DFT results

According to r2SCAN+U+rVV10, WRb2Br6 (space group C2/m) has an elastic constant (C11) of 31.1 GPa, an elastic constant (C12) of 12.8 GPa, an elastic constant (C13) of 9.7 GPa, an elastic constant (C22) of 31.8 GPa, an elastic constant (C23) of 8.5 GPa and an elastic constant (C33) of 34.4 GPa.

According to r2SCAN, Pb2NbO2(SeO3)2Cl (space group P21) has an elastic constant (C44) of 25.2 GPa, an elastic constant (C55) of 24.2 GPa, an elastic constant (C66) of 28.9 GPa, an elastic constant (C15) of 6.7 GPa, an elastic constant (C25) of 5.4 GPa and an elastic constant (C35) of -3.3 GPa.

At the r2SCAN level, AlInF4 (space group C2/c) shows an elastic constant (C11) of 76.1 GPa, an elastic constant (C12) of 27.8 GPa, an elastic constant (C13) of 37.3 GPa, an elastic constant (C22) of 79.6 GPa, an elastic constant (C23) of 28.8 GPa and an elastic constant (C33) of 71.5 GPa.

At the r2SCAN+rVV10 level, Fe2K3Se4 (space group Pnma) shows an elastic constant (C11) of 41.4 GPa, an elastic constant (C12) of 14.9 GPa, an elastic constant (C13) of 17.1 GPa, an elastic constant (C22) of 46.4 GPa, an elastic constant (C23) of 14.9 GPa and an elastic constant (C33) of 40.9 GPa.